formula; space group; system; functional; remark; result; measured
γ-FeO(OH); Cmc2₁; -; r2SCAN + spin-orbit coupling; -; "orbital moment of Fe for a-axis magnetisation 0.017 Bohr magnetons; m_L(Fe) with the spin axis along [0 1 0.70] 0.016 Bohr magnetons"; -
PdRuCl6; C2/m; -; r2SCAN + spin-orbit coupling; -; "m_L(Ru) with the spin axis along [−0.02 −0.01 1] 0.069 Bohr magnetons; m_L(Pd) with the spin axis along [0 1 0.01] 0.004 Bohr magnetons; m_L(Ru) with the spin axis along [0 1 0.01] 0.058 Bohr magnetons"; -
Ti-Mn-Rh compound Ti₄MnRh₅; P4/mmm; -; r2SCAN + spin-orbit coupling; -; "orbital moment μ_L of Mn for spins parallel to the c axis 0.012 Bohr magnetons; orbital moment of Mn for a-axis magnetisation 0.015 Bohr magnetons"; -
MnHfV₂O₆ (manganese hafnium vanadium oxide); P1; -; r2SCAN + spin-orbit coupling; -; "magnetocrystalline anisotropy energy per unit volume 0.0080 MJ/m³; magnetic anisotropy ΔE 0.0018 meV per magnetic atom"; -
Ir1 O6 Pd1 Sb1; P3̄1c; iridium-193 Mössbauer spectra; r2SCAN; -; "Ir quadrupole splitting 0.51 mm/s; electric field gradient V_zz at Ir 3.31 ×10²¹ V/m²; EFG asymmetry parameter η at the Ir site 0.00"; -
hcp Dy; P6₃/mmc; -; HSE06+D3; 4f moments left out; spin magnetic moment μ_S on the dysprosium atom 0.37 Bohr magnetons; ordered moment 9.5 μB (hexagonal, for Dy, neutron diffraction)
Na₂CeBiS₄ (sodium cerium bismuth sulfide); P2/m; -; r2SCAN shifted to the HSE06 gap; -; "direct absorption onset at α = 1 μm⁻¹ 2.90 eV; calculated absorption onset relative to the band gap 0.32 eV; direct absorption onset at α = 10 μm⁻¹ 4.92 eV; optical absorption coefficient for vertical transitions at a wavelength of 589 nm 0.00 per μm; maximum theoretical PV efficiency for a 0.5-micrometer-thick absorber (direct absorption only) 4.0 %"; -
AlGaAs (Al content 62.5%)–InAlP (In content 50%) heterointerface (substrate: GaAs(001)); -; -; HSE06 + spin-orbit coupling; -; "conduction band lineup (In₀.₅Al₀.₅P measured from Al₀.₆₂₅Ga₀.₃₇₅As) -0.147 eV; valence band lineup (Al₀.₆₂₅Ga₀.₃₇₅As measured from In₀.₅Al₀.₅P) 0.391 eV"; -
In-Sn compound In₇Sn₃; C2/m; -; r2SCAN; -; distance to the convex hull 74 meV/atom; -
Hf-Fe-Ir-Al compound HfFeIrAl; F4̄3m; hole transport; HSE06 + spin-orbit coupling; -; "900 K Seebeck coefficient when doped to 1e+18 carriers per cubic centimeter 596 uV/K; 900 K Seebeck coefficient when doped to 1e+19 carriers per cubic centimeter 401 uV/K; 900 K Seebeck coefficient when doped to 1e+20 carriers per cubic centimeter 215 uV/K; 900 K Seebeck coefficient when doped to 1e+21 carriers per cubic centimeter 101 uV/K"; -
Ti₄CuAuN₂ (titanium copper gold nitride); P6̄m2; -; r2SCAN; -; "shear modulus of elasticity 81.0 GPa; universal elastic anisotropy index 0.61"; -
Ba-Ca-Mg compound Ba₄CaMg₃; Pmmm; -; r2SCAN; -; "electronic DOS g(E_F) 0.78 per eV per atom; bare linear specific-heat coefficient γ_b 14.64 mJ/(mol K²)"; -